{"compound": "Mo(110) slab with a p(2×1) array of O adatoms in threefold-coordinated hollows (½ monolayer)", "system": "surface Mo atom (bonded to O and 10 Mo, and to O of the adsorbate; 1.1 Å below the adsorbate-free surface's top heavy atom) beside intact adsorbed Mo(CO)6, θ = 0.89 nm⁻²", "method": "r2SCAN ΔSCF on r2SCAN+rVV10 geometries", "remark": "its lab check passed, but had no case like this; at best metastable, as a reacted form is lower", "Mo 3d5/2 core-level binding energy relative to EF (calibrated against one experimental peak) [eV]": 228.09, "ΔEB(Mo 3d5/2) relative to the substrate line [eV]": 0.19, "Mo 3d5/2 initial-state shift vs. the substrate line [eV]": 0.30, "screening component of the substrate-referenced molybdenum 3d5/2 binding-energy shift [eV]": -0.11}
{"compound": "silanol-terminated alpha-cristobalite SiO2 (101) surface, 4.9 OH nm⁻², all single silanols", "system": "etch step (*CH2)(*O)2SiF + H2O(g) → (*O)2SiF(OH) + *CH3 (H2O breaking the Si-C back bond; CH2 in place of one of the site's O neighbours), lateral cell area of 1.63 nm²", "method": "transition-state theory on ωB97M-V//r2SCAN+rVV10 with a CCSD(T) cluster correction", "remark": "r2SCAN+rVV10 missed its lab check on barriers", "log10 of the pseudo-first-order rate constant in s⁻¹ per free site, from the gas at 1 Torr and 25 °C": -33.8, "log10 of the pseudo-first-order rate constant in s⁻¹ per free site, from the gas at 1 Torr and 250 °C": -18.5, "log10 of the pseudo-first-order rate constant in s⁻¹ per free site, from the gas at 1 Torr and 600 °C": -10.2, "log10 of the rate coefficient in s⁻¹ for crossing the activation barrier from the adsorbed state, 25 °C": -30.9, "log10 of the rate coefficient in s⁻¹ for crossing the activation barrier from the adsorbed state, 250 °C": -12.4, "log10 of the rate coefficient in s⁻¹ for crossing the activation barrier from the adsorbed state, 600 °C": -2.5}